Calculated properties

crystal; system; method; remark; EB(Zn 2p3/2) (adsorbate-free surface E_vac = 0, calibrated to one experimental line) [eV]
hydroxyl-terminated wurtzite ZnO(0001) with bridging OH at a surface density of 5.6 nm⁻²; "surface Zn atom (bonded to 3 O, and to Cl of the adsorbate; 1.4 Å below the adsorbate-free surface's top heavy atom; one of 2 alike) beside reacted HCl (split into Cl (on Zn) and H (on O)), coverage 0.92 per nm²"; PBEsol ΔSCF on r2SCAN+rVV10 geometries; "its lab check passed, but had no case like this; the slab has an unscreened polarization field; the slab's own field lowers the top's lines by roughly 0.2 eV against the substrate's; its calibration, in a metal, may not carry over; other products may be lower"; 1024.54